DFT-r2SCAN gives Zr3Pb (Pm-3n) a volume of 23 Å³/atom. DFT-r2SCAN predicts that the Ca-La-Os-Al compound CaLaOsAl (R3m) has a volume of 30 Å³/atom.